Computed values

PET-OMAD-S (machine-learned potential) run on BaZrN2 (space group R-3m) finished: G_H = 88.80 GPa, aggregate Young's modulus Y (VRH) = 220.2 GPa, C11 = 261.7 GPa, C12 = 78.41 GPa, C13 = 68.88 GPa, C33 = 316.2 GPa
HSEsol run on hafnium boride (Hf3B4) (space group Immm), at 10 GPa finished: mean density of states in a window of roughly ±0.2 eV centred on E_F = 0.211 states/eV per atom
LAK run on ordered Mg0.5Hg0.5Se0.5Te0.5 (space group Pmm2) finished: calculated band gap E_g = 0.80 eV
GGA-PBEsol run on intermetallic VFeGa (space group I4mm) finished: compression modulus = 202 GPa
r²SCAN run on ordered In0.5Al0.5As0.5Sb0.5 (space group Pmc21) finished: compression modulus = 57 GPa
r²SCAN run on intermetallic Al5Ni4 (space group I4/mmm) finished: mean density of states in a window of roughly ±0.2 eV centred on E_F = 0.371 states/eV per atom
LDA run on sodium silver thallium selenide (NaAg2TlSe2) (space group P-3m1) finished: calculated band gap E_g = 0.00 eV
MVS run on Sc4CoZnAlGa (space group R3m) finished: mean density of states in a window of roughly ±0.2 eV centred on E_F = 0.375 states/eV per atom, spin polarization near the Fermi level = 4.88 %, largest on-site spin moment = 1.765 Bohr magnetons